Computed values

- Nb2VCN2 [I4/mmm, No. 139], neutral Va_Nb, 30-atom cell: optB88-vdW DOS near EF (about ±0.4 eV) 0.441 states/eV per atom